r2SCAN+SOC predicts that Nb substituting for Ta (site 4 of 4) in Ta4Cr2C3 in P3m1 (1 in 16) (remark: doubtful: it includes the strain energy of another functional's geometry) has a substitution energy of 0.20 eV.

optB88-vdW gives S at the Se position (S_{Se}) (site 2 of 2) in sodium chromium selenide (NaCrSe2) in R3m (1 out of 14) (remark: doubtful: it includes the strain energy of another functional's geometry) a substitution energy of -0.54 eV.

LDA gives As substituting for Bi (3-fold site) in BiAt in C2/m (1 in 12) a substitution energy of 0.23 eV.

AM05 predicts that Cr at the Pd position (Cr_{Pd}) in L12 PdCu3 in Pm-3m (1 out of 8) (remark: doubtful: it includes the strain energy of another functional's geometry) has a substitution energy of 1.55 eV.

r2SCAN+rVV10 predicts that Ga substituting for S (site 3 of 8) in AsS2 in P21 (1 in 16) has a substitution energy of 0.75 eV.

LDA predicts that P at the S position (P_{S}) (site 2 of 2) in Pt3S2Se2Te2 in P3m1 (1 out of 8) (remark: doubtful: it includes the strain energy of another functional's geometry) has a substitution energy of -0.04 eV.

HSE06 gives Ag at the In position (Ag_{In}) in thortveitite-type indium germanate in C2/m (1 out of 6) (remark: doubtful: it includes the strain energy of another functional's geometry) a substitution energy of 6.23 eV.

PBEsol predicts that Ag substituting for Ru in Nb6RuAu in Pm-3 (1 in 4) has a substitution energy of 1.54 eV.

PBEsol gives Sr at the K position (Sr_{K}) (site 2 of 2) in K2NaSbCl6 in R3 (1 out of 8) (remark: doubtful: a missing or small moment may come from starting with too little spin, or none) a substitution energy of -0.18 eV.

SG4 predicts that P at the N position (P_{N}) (4-fold site) in strontium hafnium nitride (SrHf2N3) in C2/m (1 out of 15) (remark: doubtful: it includes the strain energy of another functional's geometry) has a substitution energy of 2.78 eV.

HSE06 predicts that P substituting for Se (next to 6 Pb) in Pb4SnS3Se2 in Cm (1 in 6) has a substitution energy of 1.95 eV.

HSE06 gives O substituting for F (5-fold site) in Fr4TlF5 in I4 (1 in 15) a substitution energy of 3.89 eV.

HSE06 predicts that Pb at the Sn position (Pb_{Sn}) (site 4 of 4) in Ag-Cu-Sn compound Ag9Cu3Sn4 in Pm (1 out of 8) (remark: doubtful: it includes the strain energy of another functional's geometry) has a substitution energy of 0.32 eV.

rev-vdW-DF2 predicts that Fe at the Pt position (Fe_{Pt}) (next to 3 Ca, 3 In, 1 La and 4 Pt) in Ca-La-Pt-In compound CaLaPt4In2 in P-6m2 (1 out of 16) (remark: doubtful: it includes the strain energy of another functional's geometry) has a substitution energy of 2.09 eV.

PBEsol predicts that vanadium at the W position in W-Mo-Ni compound WMoNi2 in P4/mmm (1 out of 8) has a substitution energy of -0.58 eV.

r2SCAN+SOC predicts that Sn substituting for Ga in HfZr2Ga2 in P4/mbm (1 in 12) (remark: doubtful: it includes the strain energy of another functional's geometry) has a substitution energy of 0.19 eV.